First-principles data

Calculations on the transition state in the aqueous cleavage of the Si-H bond of Si(OH)-H on an edge of a ten-atom cage cut from silicon and capped with H, as on a (100) face (a cluster model of silicon) by acid hydrolysis with H3O⁺ (3 further explicit waters, etchant at 1 mol/L, direct path with no adduct; at this point: Si-O forms, Si-H breaks and H transfer) with B3LYP-D4/C-PCM yield a silicon–hydrogen separation along the bond to the leaving group of 1.651 Å, a magnitude of the imaginary vibrational frequency of 643 cm⁻¹, a Si···O distance for the bond being formed of 1.933 Å and an attack angle relative to the bond to the leaving group of 179 deg.